DFT results

- Ba3Ta2O8 (R-3m, No. 166), substitutional tungsten on the tantalum site, sublattice concentration 1/4: LDA (remark: doubtful: it includes the strain energy of another functional's geometry) substitution energy 3.7 eV
- CrIr (P-6m2, No. 187), substitutional rhodium on the iridium site, sublattice concentration 1/18: GGA-PBEsol substitution energy 0.2 eV